Simulation summary

crystal & symmetry & system & measured & functional & remark & result \\
\hline
RhTe2 & Pa-3 & (100) surface & - & r²SCAN+rVV10 & - & work function 4.61 eV \\
tetragonal PdPb3Bi2 & #123 & - & - & isotropic Eliashberg theory in r²SCAN & - & superconducting temperature by isotropic Eliashberg theory 5.9 K \\
tetragonal Ti5SiSb2 & #140 & - & - & DFT-r2SCAN & - & width of the hyperbolic range of photon energy 0.00 eV; chroma C* 3; lightness L* 72; redness a* 2; yellowness b* -2; least plasma energy over polarisations 1.94 eV \\
trigonal Ra4Ba4PtHf7O24 & #164 & - & - & the Bethe-Salpeter equation (on r²SCAN's bands) & - & binding energy of the lowest singlet exciton by the Bethe-Salpeter equation 1.923 eV; separation of the lowest singlet from the first that isn't dark 1536 meV; height of the lowest singlet exciton above the lowest triplet 381.4 meV \\
orthorhombic CuHg2GaTe4 & #31 & - & - & r²SCAN+rVV10 & - & bulk modulus 49 GPa \\
cubic VCoSi & #216 & - & - & DFT-r2SCAN & - & net moment 0.00 μB per atom \\
monoclinic Cs3Al3OSe4S & #14 & - & - & DD-r²SCANH with spin-orbit coupling & - & computed band gap 4.85 eV \\
Li2B & Cmcm & - & - & rev-vdW-DF2 & - & energy of formation -0.06 eV per atom \\
trigonal Li2Ba3Zr(PO4)4 & #147 & - & - & DFT-r2SCAN & with a line 86% as strong at 988 cm⁻¹ & strongest Raman line above 50 cm⁻¹ 59 cm⁻¹ \\
3R-GaSe & - & - & GaSe (hexagonal): density = 5.03 g/cm³ (300 K) & r²SCAN+rVV10 & - & density 5.04 g/cm³; energy above competing phases -90 meV/atom; cohesive energy 3.54 eV/atom \\
trigonal InAlTe2IBr & #156 & - & - & r²SCAN+rVV10 & - & net moment 0.00 μB per atom \\
monoclinic Ni2Sc8N8H & #12 & - & - & DFT-r2SCAN & - & density 4.69 g/cm³; energy above competing phases 51 meV/atom; cohesive energy 6.11 eV/atom; states at Fermi level 0.10 per eV per atom \\
orthorhombic NH4LiZnBr4 & #33 & - & - & DFT-r2SCAN & - & density-of-states mass of the electrons 0.43 mₑ; density-of-states mass of the holes 5.41 mₑ; electrons' least distance to the next band, among the states near their edge 0.70 eV; electron mass in the lightest direction 0.43 mₑ; electron mass in the heaviest direction 0.44 mₑ; distance from the electrons' edge to the other spin's 0.00 eV \\
cubic Fe2AlS4 & #227 & - & - & DFT-r2SCAN & the magnetic order is undecided & net moment 0.00 μB per atom \\
monoclinic Ag2ZnSiO4 & #7 & - & - & DFT-r2SCAN & - & bulk modulus 113 GPa \\
triclinic Tl2MgNiAl10F36(001) & #2 & - & - & DFT-r2SCAN & - & surface energy 0.84 J/m² \\
trigonal Hf6CO & #163 & - & - & DFT-r2SCAN & - & volume 17.6 Å³ per atom \\
rhombohedral DySi3O & #166 & - & - & r²SCAN+rVV10 & 4f moments left out & net moment 0.00 μB per atom \\
monoclinic Pb2S3(111) & #12 & - & - & r²SCAN+rVV10 & - & ionization potential 4.31 eV \\
tetragonal ScHf4C5 & #87 & - & - & phonons alone in r²SCAN, at 300 K & - & mean free path of electrons at 300 K in r2SCAN 18.6 nm \\
orthorhombic CdAl2SiN4 & #62 & - & - & r²SCAN+rVV10 & - & shear modulus 106 GPa; Young's modulus 269 GPa \\
CaP & Fm-3m & - & - & DFT-r2SCAN & - & energy of formation -0.82 eV per atom \\
trigonal Ni2Ga2Al(11-20) & #164 & NM calculation & - & DFT-r2SCAN & - & work function 4.79 eV \\
rhombohedral YGe2Si6O & #166 & - & - & DFT-r2SCAN & - & bulk modulus 96 GPa \\
cubic Mn3NTe & #221 & - & - & DFT-r2SCAN & - & computed band gap 0.00 eV \\
hexagonal YNb3O6 & #189 & - & - & DFT-HSE06 & - & net moment 0.00 μB per atom \\
Ni4MnO5 & R-3m & - & - & r²SCAN+U & - & volume 9.5 Å³ per atom \\
orthorhombic Y2TeS2 & #71 & - & - & r²SCAN+rVV10 & - & energy of formation -2.17 eV per atom \\
monoclinic Ca7LaPt2 & #5 & - & - & DFT-r2SCAN & - & ratio of the second-greatest to the greatest of the three principal plasma energies 0.93; share of sunlight that a flat surface absorbs 36 %; transmittance of daylight through a film 10 nm thick 51 %; plasmonic quality −ε1/ε2 at 633 nm 0.99; reflectance at 633 nm 66 %; contrast of the reflectance between polarisations at 633 nm 5 points \\
Rb2CdZn2Sn2Sb6 & I-42m & temperature: 600, bands: hse06, carriers: holes, doping: 19 & - & r²SCAN's bands fitted to HSE06's (with spin-orbit coupling) & - & band gap of the bands used, in HSE06 with spin-orbit coupling 0.77 eV \\
tetragonal MnOsAl3 & #107 & - & - & DFT-r2SCAN & - & shear modulus 95 GPa; Young's modulus 234 GPa \\
trigonal YAgTe2 & #156 & temperature: 900, bands: hse06, carriers: holes, doping: 19 & - & strained cells' levels (r²SCAN, without spin-orbit coupling) & - & holes' deformation potential 2.1 eV \\